Formula, Space group, Case, Method, Remark, Result
tantalum niobium molybdenum silicide TaNbMoSi6, No. 3, -, hybrid DFT (HSE06), -, D(E) averaged from about 0.2 eV below to about 0.2 eV above EF 0.194 states/eV per atom
intermetallic V3MoW, No. 63, -, r2SCAN+SOC, -, enthalpy of formation -0.08 eV/atom
lanthanum aluminum carbide La2Al3C, No. 44, -, PET-OMAD-S (machine-learned potential), -, frequency of the lowest Γ-point optical mode (negative values denote imaginary frequencies) -108.3 cm^-1
intermetallic In4Sn, No. 12, biaxially strained by -1.5% in the (001) plane, AM05, doubtful, energy relative to the unstrained structure 3.995 meV atom⁻¹
copper silicide Cu5Si, No. 189, -3% uniaxial deformation along [11-20], DFT-PBEsol, -, D(E) averaged from about 0.2 eV below to about 0.2 eV above EF 0.293 states/eV per atom; energy relative to the unstrained structure 4.032 meV atom⁻¹; uniaxial normal stress (compression negative) -3.133 GPa
titanite-type CaGe2O5, No. 15, biaxially strained by -2% in the (001) plane, rigid-ion Morse (force field), -, energy relative to the unstrained structure 7.905 meV atom⁻¹; average in-plane stress (tensile positive) -5.551 GPa
sodium thallium zinc sulfide NaTlZnS2, No. 12, -, DFT-PBEsol, without LO-TO splitting, highest optical phonon frequency at Γ 276 cm^-1
tin gold indium antimonide SnAu2InSb2, No. 115, -, DFT-PBEsol, without LO-TO splitting, highest optical phonon frequency at Γ 134 cm^-1
Na2In2S3Te, No. 5, -, hybrid DFT (HSE06), -, calculated band gap Eg 2.75 eV
scandium gold sulfide ScAuS2, No. 156, -, r2SCAN+D3(BJ)-ATM, -, calculated band gap Eg 1.46 eV
sodium lithium indium selenide NaLiIn2Se4, No. 82, -, DD-r2SCANH, -, calculated minimum direct energy gap 3.119 eV
intermetallic CaScZn4, No. 47, -, DFT (LDA), -, enthalpy of formation -0.32 eV/atom